CuAl2 (I4/mcm), dissolved Co, rich limits set by the pure elements or spontaneous vacancies, ignoring other compounds
functional: PBEsol on r²SCAN geometries
remark: the same calculation in r2SCAN missed its lab check; this route is in doubt
equilibrium activation energy of diffusion by Al vacancies, from its most stable site (Cu-rich): 3.20 eV
equilibrium activation energy of diffusion by Al vacancies, from its most stable site (Al-rich): 4.24 eV

Al3Sc (#221), In dissolved, rich limits set by the pure elements or spontaneous vacancies, ignoring other compounds
functional: DFT-r2SCAN
remark: this method missed its lab check
equilibrium activation energy of diffusion by Al vacancies, from its most stable site (Al-rich): 2.47 eV
equilibrium activation energy of diffusion by Al vacancies, from its most stable site (Sc-rich): 1.82 eV

TiAl3 (#139), Zr dissolved, rich limits set by the pure elements or spontaneous vacancies, ignoring other compounds
functional: optB86b-vdW on r²SCAN geometries
remark: the same calculation in r2SCAN missed its lab check; this route is in doubt
equilibrium activation energy of diffusion by Al vacancies, from its most stable site (Ti-rich): 2.86 eV
equilibrium activation energy of diffusion by Al vacancies, from its most stable site (Al-rich): 5.55 eV

RuAl (#221), Pd dissolved, rich limits set by the pure elements or spontaneous vacancies, ignoring other compounds
functional: PBEsol on r²SCAN geometries
remark: the same calculation in r2SCAN missed its lab check; this route is in doubt
equilibrium activation energy of diffusion by Al vacancies, from its most stable site (Ru-rich): 7.46 eV
equilibrium activation energy of diffusion by Al vacancies, from its most stable site (Al-rich): 11.22 eV